aqueous-phase reaction between NH2OH and Si(NH2)3(N(SiH3)2) producing Si(NH2)3(ONH2) and SiH3(NHSiH3), undissociated solutes at 1 mol L⁻¹ in pure water, no explicit solvent molecules / ωB97M-V/SMD//B3LYP-D4 (remark: checked against only a few measurements) / ΔG_rxn at 25 °C: -27.6 kJ/mol / ΔE_rxn (electronic): -12.0 kJ/mol
the aqueous reaction H2O2 + SiH2(OH)(GeH3) → H2O + SiH2(OH)(OGeH3), undissociated molecules at 1 mol/L in pure water, no explicit solvent / ωB97M-V/C-PCM//B3LYP-D4 (remark: checked against only a few measurements) / ΔG_rxn at 25 °C: -458.6 kJ/mol
H2O2 + GeH(OH)2(GeH3) → H2O + GeH(OH)2(OGeH3) (in water), undissociated solutes at 1 mol L⁻¹ in pure water, no explicit solvent molecules / DLPNO-CCSD(T)/CBS//B3LYP-D4 plus ωB97M-V/SMD solvation (remark: checked against only a few measurements) / ΔG_rxn at 25 °C: -381.3 kJ/mol
aqueous-phase reaction between H3PO4 and Si(OH)3(NHSiH3) giving Si(OH)3(OP(O)(OH)2) and SiH3(NH2), undissociated solutes at 1 mol L⁻¹ in pure water, no explicit solvent molecules / LC-ωPBE-D3(BJ)/SMD//B3LYP-D4 (remark: checked against only a few measurements) / ΔG_rxn at 25 °C: -28.0 kJ/mol
H2O + Si(OH)3(OSiF3) → SiF3(OH) + Si(OH)4 (in water), undissociated solutes at 1 mol L⁻¹ in pure water, no explicit solvent molecules / DLPNO-CCSD(T)/CBS//B3LYP-D4 plus ωB97M-V/SMD solvation (remark: checked against only a few measurements) / ΔG_rxn at 25 °C: 1.4 kJ/mol
the aqueous reaction CH3C(O)OOH + SiF(OH)(SiH3)2 → CH3COOH + SiF(OH)(SiH3)(OSiH3), undissociated molecules at 1 mol/L in pure water, no explicit solvent / PBE0-D3(BJ)/SMD//B3LYP-D4 (remark: checked against only a few measurements) / ΔG_rxn at 25 °C: -521.7 kJ/mol
HF + Si(SiH3)(OSiH3)3 → SiF(OSiH3)3 + SiH4 (in water), undissociated solutes at 1 mol L⁻¹ in pure water, no explicit solvent molecules / r2SCAN-D4/SMD//B3LYP-D4 (remark: checked against only a few measurements; the continuum hydrates HF too weakly) / ΔG_rxn at 25 °C: -155.5 kJ/mol
the aqueous reaction NH3 + GeH2(GeH3)2 → H2 + GeH(NH2)(GeH3)2, undissociated molecules at 1 mol/L in pure water, no explicit solvent / ωB97M-V/SMD//B3LYP-D4 (remark: checked against only a few measurements) / ΔG_rxn at 25 °C: 34.4 kJ/mol / ΔE_rxn (electronic): 38.1 kJ/mol